Computed values

HSE06 gives Mn on Ga's site next to Si on Ga's site in wurtzite GaN (P63mc) (charge 0, spin 5/2, about Cs symmetry, nucleus: Ga with 4 N at 1.90 to 2.03 Å, 3.17 Å from the atom with the most spin, mean of 2 alike) (remark: the isotropic part lacks core polarization) a Fermi contact term for ⁶⁹Ga of 9.05 MHz and an axial hyperfine coupling constant b of ⁶⁹Ga (with A∥ = a + 2b) of 0.62 MHz.